Simulation summary

At the PBEsol+DMFT level, cubic BiNiZr [F4̄3m, #216] shows a largest lasting moment of a d shell in the paramagnet of 0.032 μB, a largest instantaneous moment of a d shell of 0.967 μB and a mass enhancement of the quasiparticles of 1.064.
At the OFR2 level, a Cd dopant on a Ga site (Cd(Ga)) (10-fold site) in monoclinic Ga₄PdSc [P2₁/m, #11] (1 in 16) shows a density of states within about 0.4 eV of the Fermi level of 0.318 states/eV per atom.
At the MACE-MPA-0 (machine-learned potential) level, BaMgZnGa2 [I-4m2] shows a shear modulus (Hill average) of 22.19 GPa, a Young's modulus (Hill average) of 55.34 GPa, an elastic constant C11 of 64.88 GPa, an elastic constant C12 of 17.30 GPa, an elastic constant C13 of 28.55 GPa and an elastic constant C33 of 49.63 GPa.
According to MACE-MPA-0 (machine-learned potential), rhombohedral AuBa₂O₂I [R3̄m, #166] (remark: without LO-TO splitting) has a highest zone-center phonon frequency of 536 cm⁻¹.
According to MS-B86bl, As9Se2S4 [P-1] (remark: doubtful: it includes the strain energy of another functional's geometry) has a formation energy of 0.1 eV per atom.
At the hybrid DFT (HSE06) level, tetragonal AlPd₇Ge₂ (100) [I4/mmm, #139] (6.0 Å film) shows a work function of 4.7 eV.
At the DFT (r2SCAN) level, an Ag dopant on a Cu site (Ag(Cu)) in monoclinic Bi₄CuNi₂ [P2₁/m, #11] (1 in 4) (remark: doubtful: the cells may differ in a second way, such as a distortion that only some of them made, so their differences needn't come from the stated change) shows a density of states within about 0.4 eV of the Fermi level of 0.361 states/eV per atom.
At the HISS level, tetragonal Ir₄Sc₅Mg (110) [P4/mmm, #123] (4.4 Å film) (remark: doubtful) shows a density of states within about 0.2 eV of the Fermi level of 0.494 states/eV per atom.
According to DFT (PBEsol), a (112̄0) surface slab of GaTi₆N (about 12 Å thick (on the ordered crystal's own axes), with Hf for the outermost Ti) has a theoretical band gap of 0.0 eV.
According to DFT (r2SCAN), a neutral Ru antisite on the P site (Ru(P)) in tetragonal FeRuCaP₂ [I4̄m2, #119] (25-atom cell, from the pure elements) (remark: doubtful: it includes the strain energy of another functional's geometry) has a formation energy of 3.3 eV.
According to MACE-MPA-0 (machine-learned potential), a neutral Ir vacancy in MgIr4NiGa2 [P4/mmm] (32-atom cell, from the pure elements) has a formation energy of 0.7 eV.
According to DFT (r2SCAN), tetragonal Zn₄Ag₃MgBa₂ [P4̄m2, #115] has a density of states within about 0.4 eV of the Fermi level of 0.552 states/eV per atom.
At the DFT (PBEsol) level, orthorhombic Au₄Pd₃Y [Immm, #71] shows a formation energy of -0.5 eV per atom.
At the DFT (r2SCAN) level, the (10-10) surface of MgSc3In2 [P-3m1] (4.3 Å film) shows a mean distance to the nearest neighbour of 2.974 Å, a distance between the film's outermost nuclei of 3.485 Å and a shortest distance between two atoms of 2.930 Å.
At the hybrid DFT (HSE06) level, the (110) surface of quaternary Heusler MnRhCoSn [F-43m] (6.4 Å film) (remark: doubtful) shows a work function of 4.5 eV.
At the MACE-MPA-0 (machine-learned potential) level, orthorhombic Ag₂V₂Hf [Cmcm, #63] shows an elastic Debye temperature of 216.9 K.